LaGaPBi in C222_1
functional: PBEsol
volume: 24.9 Å³ per atom

PtAl4Ga in P4/mmm
functional: PBEsol
volume: 17.6 Å³ per atom